DFT results

DFT (LDA) run on ilmenite-type LiNbO3 (R-3) finished: calculated VBM–CBM gap = 4.0 eV [experimental value: LiNbO3 (R3c): band gap = 4.0 eV (approximate)]